Calculated properties

r²SCAN+D3(BJ) run on Zr3Se2Te4 (P-3m1, no. 164), bismuth at the zirconium position (BiZr) (next to 6 Te), on 1 of 12 sublattice sites finished: substitution energy = 3.58 eV
r²SCAN+rVV10 run on silver tetracyanoborate (P-43m, no. 215), chromium at the boron position (CrB), on 1 of 4 sublattice sites finished: substitution energy = 3.42 eV
PET-OMat-S (machine-learned potential) run on Y2Au3Zn4Al (P-4m2), Ag substituting for Zn (site 3 of 3), 1 in 16 finished: substitution energy = 0.49 eV
BEEF-vdW run on AuCaSrN (P2_1/m, no. 11), barium at the calcium position (BaCa), on 1 of 8 sublattice sites (remark: doubtful: it includes the strain energy of another functional's geometry) finished: substitution energy = 1.00 eV